formula & system & functional & remark & ⟨M–OH⟩ bond length for surface OH shared by 2 metal centers [angstrom] & average Bader charge of surface OH bonded to 2 cations [e] \\
\hline
a free-standing (112) film of 8 cation layers cut from tetragonal (P42/nmc) HfO2 & indexed on a 3.6 × 3.6 × 5.2 Å cell, with 1 × (O replaced by NH) on each face per 36 Å² cell & r2SCAN+rVV10 & not checked against measurements; it may have no barrier to the lower form; only metastable & 2.31 & -0.73 \\